crystal & space group & case & method & calculated bandgap [eV] \\
\hline
Cu5MnAs & P4/mmm & pressure: 20 GPa & DFT-LDA & 0.00 \\